Computed values

compound & symmetry & system & functional & remark & result & lab value \\
\hline
Cu$_{5}$Sn$_{3}$ & P$\bar{6}$m2, No. 187 & - & PW91 & doubtful: it includes the strain energy of another functional's geometry & ΔH$_{f}$ 0.1 eV atom⁻¹ & - \\
Cu$_{2}$MnSiTe$_{4}$ & I$\bar{4}$2m, No. 121 & at 4 GPa & LDA & - & D(E) averaged from about 0.2 eV below to about 0.2 eV above E$_{F}$ 0.235 states/eV per atom; spin polarization near the Fermi level 1.73 %; max. atomic spin moment m$_{s}$ 3.693 μB & - \\
CdGaOs$_{2}$Zn$_{4}$ & R$\bar{3}$m, No. 166 & at 8 GPa & LDA & - & mean atomic volume 13 Å^3/atom & - \\
AlCu & Pm$\bar{3}$m, No. 221 & - & GGA-PBEsol & doubtful: it includes the strain energy of another functional's geometry & energy per atom referenced to the P$\bar{1}$ structure 70.20 meV per atom & - \\
Cd3Se2Te & P3m1 & +1% biaxial strain in the (0001) plane & PBEsol+D3(BJ) & - & computed minimum direct band gap 0.170 eV & - \\
SnSi5N8 & R-3m & - & LDA & doubtful: it includes the strain energy of another functional's geometry & ΔH$_{f}$ -1.0 eV atom⁻¹ & - \\
ordered YSc$_{0.5}$In$_{0.5}$N$_{2}$ & C2/m, No. 12 & +2% biaxial strain in the (100) plane & GGA-PBE & - & static dielectric constant 71 & - \\
BaZrAl6 & P4/mmm & - & GGA-PBE & - & mean atomic volume 21 Å^3/atom & - \\
ThRu2Ge2 & I4/mmm & - & GGA-PBEsol & - & mean atomic volume 18 Å^3/atom & - \\
NbAl5 & P-3m1 & - & PET-MAD-S 1.6 (machine-learned potential) & - & ΔH$_{f}$ 0.0 eV atom⁻¹ & - \\
ordered ZnSe$_{0.875}$Te$_{0.125}$ & R3m, No. 160 & -1.5% uniaxial strain along [0001] & GGA-PBEsol & - & effective mass of electrons 0.09 m_e & - \\
N$_{2}$ScY & P4/mmm, No. 123 & - & PW91 & - & ΔH$_{f}$ -1.8 eV atom⁻¹ & - \\
Cu$_{2}$MgO$_{6}$Si$_{2}$ & R$\bar{3}$, No. 148 & - & GGA-PBE & - & effective mass of electrons 0.58 m_e & - \\
ordered In$_{0.625}$Ga$_{0.125}$Al$_{0.25}$N & Cm, No. 8 & - & r²SCAN & - & effective mass of electrons 0.12 m_e & - \\
ZnSiN2 & P-6m2 & - & LDA & - & D(E) averaged from about 0.2 eV below to about 0.2 eV above E$_{F}$ 0.271 states/eV per atom; mean magnitude of the group velocity on the Fermi surface 5.139 10⁵ m/s; single-crystal elastic constant C11 346.7 GPa; single-crystal elastic constant C12 374.6 GPa; single-crystal elastic constant C13 3.96 GPa; single-crystal elastic constant C33 157.5 GPa & - \\
rock-salt HgTe & Fm-3m & - & PBE+D3(BJ) & - & computed band-gap energy 0.0 eV & HgTe (F-43m): band gap = 0.0 eV (300 K) \\
O$_{8}$Si$_{2}$SnTi & Pm, No. 6 & - & MACE-MPA-0 (machine-learned potential) & - & ΔH$_{f}$ -2.5 eV atom⁻¹ & - \\
Co$_{2}$NiSi$_{6}$ & P$\bar{3}$m1, No. 164 & - & GGA-PBEsol & - & D(E) averaged from about 0.2 eV below to about 0.2 eV above E$_{F}$ 0.219 states/eV per atom & - \\
LuTaO4 & Cmmm & - & GGA-PBEsol & doubtful & effective mass of electrons 0.88 m_e & - \\
AgCoNi & P3m1, No. 156 & -2.25% uniaxial strain along [0001] & vdW-DF & doubtful & net magnetization 0.0 μB per atom & - \\
As$_{2}$HgNa$_{4}$ & R$\bar{3}$m, No. 166 & - & r²SCAN & - & min. optical phonon freq. at Γ (imag. as negative) 31.90 1/cm & - \\
AuMnO$_{7}$V$_{2}$ & C2, No. 5 & - & optB88-vdW & - & max. atomic spin moment m$_{s}$ 3.480 μB & - \\
Lu$_{3}$Ni$_{4}$Sb$_{4}$Y & P$\bar{4}$3m, No. 215 & at 3 GPa & rev-vdW-DF2 & - & computed minimum direct band gap 0.209 eV & - \\
ordered Cd$_{0.5}$Hg$_{0.5}$Se & P3m1, No. 156 & -4.5% biaxial strain in the (11-20) plane, other dimensions held & HSE06 & - & computed minimum direct band gap 0.552 eV & - \\
Cr$_{2}$Cs$_{4}$S$_{5}$ & Cm, No. 8 & - & r²SCAN & doubtful: it includes the strain energy of another functional's geometry & ΔH$_{f}$ -1.1 eV atom⁻¹ & - \\
NaSb$_{2}$Se$_{4}$Tl & C2/m, No. 12 & - & GLLB-SC & - & computed band-gap energy 0.7 eV & - \\
Mn4Sn2CN & P-3m1 & - & PET-OMat-S (machine-learned potential) & - & bulk modulus 131 GPa & - \\
HfZrO4 & P-4m2 & -1.6% uniaxial strain along [001] & GGA-PBE & - & mean atomic volume 11 Å^3/atom & - \\
akimotoite (magnesium metasilicate) & R$\bar{3}$, No. 148 & - & r²SCANh & - & computed minimum direct band gap 7.692 eV & MgSiO3 (enstatite, Pbca): band gap = 8.8 eV (300 K, normal-incidence specular reflectance) \\
AsO$_{4}$P & Pnma, No. 62 & - & PBE+D3(BJ) & - & largest As–ligand distance in the first coordination shell 1.836 angstrom & - \\
NbO$_{4}$V & Cm, No. 8 & - & r²SCAN & doubtful: it includes the strain energy of another functional's geometry & ΔH$_{f}$ -2.7 eV atom⁻¹ & - \\
Pt2Ni6GeSi7 & Pm & at 5 GPa & RPBE & - & D(E) averaged from about 0.4 eV below to about 0.4 eV above E$_{F}$ 0.292 states/eV per atom & - \\